Calculated properties

| Compound | Space group | Functional | Electron mean free path λ at 300 K (r2SCAN) [nm] |
|---|---|---|---|
| B2 PdBe | Pm3̄m, #221 | phonons alone in r²SCAN, at 300 K | 11.8 |
| MgNiGe | Pnma | phonons alone in r²SCAN, at 300 K | 9.4 |
| LaNiIn₄ | Cmcm, #63 | phonons alone in r²SCAN, at 300 K | 9.3 |
| Zr₄CuAs | I422, #97 | phonons alone in r²SCAN, at 300 K | 2.4 |
| Sc₃SnN | Pm3̄m, #221 | phonons alone in r²SCAN, at 300 K | 4.5 |
| BaAg₂Zn₃ | P6/mmm, #191 | phonons alone in r²SCAN, at 300 K | 4.1 |
| ErZn₂ | Imma, #74 | phonons alone in r²SCAN, at 300 K | 5.8 |
| Ho₃Cu₄Ge₄ | Immm, #71 | phonons alone in r²SCAN, at 300 K | 15.9 |
| Y₈ThN₆ | R3̄, #148 | phonons alone in r²SCAN, at 300 K | 7.5 |
| Sc₅HfN₅ | C2/m, #12 | phonons alone in r²SCAN, at 300 K | 9.8 |
| SrIn5 | P6/mmm | phonons alone in r²SCAN, at 300 K | 3.7 |
| LiMg₃Pb₂ | Pn3̄m, #224 | phonons alone in r²SCAN, at 300 K | 6.5 |
| HfTi₂N | Cmmm, #65 | phonons alone in r²SCAN, at 300 K | 9.0 |
| Tm₂GaGe | P2₁/m, #11 | phonons alone in r²SCAN, at 300 K | 5.7 |
| ScZr₂Bi | Cmcm, #63 | phonons alone in r²SCAN, at 300 K | 2.8 |
| ZrRu₃C | Pm3̄m, #221 | phonons alone in r²SCAN, at 300 K | 19.7 |
| Ni3Sb2Te2 | Cm | phonons alone in r²SCAN, at 300 K | 7.8 |
| Zr₂Ge | I4/mcm, #140 | phonons alone in r²SCAN, at 300 K | 8.9 |
| ScPtCu₂ | Pmmn, #59 | phonons alone in r²SCAN, at 300 K | 9.0 |
| C15 MgCu₂ | - | phonons alone in r²SCAN, at 300 K | 18.6 |
| HoPtAl | Pnma, #62 | phonons alone in r²SCAN, at 300 K | 7.5 |
| Zr₂CuGe₂ | C2/m, #12 | phonons alone in r²SCAN, at 300 K | 5.2 |
| LaSnO | P4/nmm | phonons alone in r²SCAN, at 300 K | 5.8 |
| La5AsS4 | I4/mmm | phonons alone in r²SCAN, at 300 K | 7.6 |